Task: estimate the r2SCAN+rVV10 on r2SCAN geometries result for an extra Na atom in amorphous SiO2 with one OH group to six Si (charge +1, Fermi level at mid-gap, mean over cells' lowest sites) (remark: not checked against measurements; the glass is a bond-switching model).
Answer: solution energy relative to bulk Na -2.34 eV and incorporation energy relative to an isolated Na atom -3.47 eV

Q: What does r2SCAN+rVV10 give for one Ar atom in non-crystalline silicon oxycarbide containing 9 atom % C but no H (simulation cell Si42C10O64) (at one cell's lowest site, centred 3.33 Å from the nearest atom of the undisturbed glass, closest contact Ar to O 3.33 Å) (remark: not checked against measurements; the glass is a bond-switching model)?
A: The gas insertion energy E_ins (w.r.t. the free gas, negative for binding) is -0.27 eV and the zero-point energy correction to the solution energy is 0.01 eV.

Q: What does r2SCAN+rVV10 give for one Cl2 molecule in amorphous carbon-doped silicon oxide (SiCOH) with a methyl/Si molar ratio of one third (represented by Si30C10O55H30) (at one cell's lowest site, centred 2.61 Å from the nearest atom of the undisturbed glass, closest contact Cl to H 2.73 Å) (remark: not checked against measurements; the glass is a bond-switching model)?
A: The gas insertion energy E_ins (w.r.t. the free gas, negative for binding) is -0.51 eV and the zero-point energy correction to the solution energy is 0.02 eV.

Q: What does r2SCAN+rVV10 on r2SCAN geometries give for Cu_i in amorphous ZnSnO3 (charge +1, Fermi level at mid-gap, mean over cells' lowest sites) (remark: not checked against measurements; a learned potential made the glass)?
A: The solution energy relative to bulk Cu is -0.41 eV and the incorporation energy relative to an isolated Cu atom is -4.55 eV.

Q: What does r²SCAN give for a substitutional Co impurity in W in #223 (the lowest of the inequivalent sites) (remark: not checked against measurements)?
A: The solution energy of Co relative to bulk Co is 0.71 eV.

Q: What does PBE0-D3(BJ) on r2SCAN+rVV10 geometries give for one H2O molecule in Al3O3N in the amorphous state (at one cell's lowest site, centred 1.6 Å from the nearest atom of the undisturbed glass, closest contact H to O 1.52 Å) (remark: not checked against measurements; a learned potential made the glass; bonds of the glass change; for the intact gas, which may also react with the glass)?
A: The gas insertion energy E_ins (w.r.t. the free gas, negative for binding) is 0.33 eV.

Task: estimate the PBE0-D3(BJ) on r2SCAN+rVV10 geometries result for one Cl2 molecule in densified SiO2 glass (at one cell's lowest site, centred 2.48 Å from the nearest atom of the undisturbed glass, closest contact Cl to O 2.78 Å) (remark: not checked against measurements; the glass is a bond-switching model; for the intact gas, which may also react with the glass).
Answer: gas insertion energy E_ins (w.r.t. the free gas, negative for binding) 0.31 eV

Task: estimate the r2SCAN on r2SCAN+rVV10 geometries result for one HCl molecule in hydrogenated a-SiCN containing 21 atom % H (Si46N32C26H28 supercell) (at one cell's lowest site, centred 2.45 Å from the nearest atom of the undisturbed glass, closest contact H to N 1.73 Å) (remark: not checked against measurements; the glass is a bond-switching model; bonds of the glass change; for the intact gas, which may also react with the glass; counted from a lower form of the glass).
Answer: gas insertion energy E_ins (w.r.t. the free gas, negative for binding) -0.27 eV

Q: What does RPBE on r2SCAN geometries give for Mo_i in amorphous Ni55W45 (relaxed from the largest voids, mean over sites) (remark: not checked against measurements; a learned potential made the glass)?
A: The solution energy relative to bulk Mo is 0.68 eV.

Q: What does r2SCAN+rVV10 on r2SCAN geometries give for Ru_i in amorphous Al2SiO5 (charge +1, Fermi level at mid-gap, mean over cells' lowest sites) (remark: not checked against measurements; a learned potential made the glass)?
A: The solution energy relative to bulk Ru is 3.62 eV and the incorporation energy relative to an isolated Ru atom is -3.05 eV.

Q: What does rev-vdW-DF2 on r2SCAN+rVV10 geometries give for one triplet O2 molecule in non-crystalline SiO2 with 1 mol of OH per 6 mol of Si (simulation cell Si36O75H6) (at one cell's lowest site, centred 3.2 Å from the nearest atom of the undisturbed glass, closest contact O to O 3.13 Å) (remark: not checked against measurements; the glass is a bond-switching model; the search can miss sites where the gas takes an electron or reacts)?
A: The gas insertion energy E_ins (w.r.t. the free gas, negative for binding) is -0.29 eV.

Task: estimate the PBEsol on r2SCAN geometries result for Au substituting for Si in TiSi2 in #70 (rich limits set by the pure elements or spontaneous vacancies, ignoring other compounds) (remark: not checked against measurements).
Answer: defect formation energy of dissolved Au, Ti-rich chemical potentials, bulk Au reference 0.83 eV and defect formation energy of dissolved Au, Si-rich chemical potentials, bulk Au reference 1.83 eV